r2SCAN+rVV10 run on dicobalt hexacarbonyl tert-butylacetylene adsorbed on amorphous SiO2 with 4.1 OH per nm², molecularly adsorbed at 0.69 per nm² (remark: this method missed its lab check; one small patch, and a learned potential made the glass; the surface is metastable, as it has a lower form) finished: adsorbate binding energy Eb (more negative = stronger binding) = -1.04 eV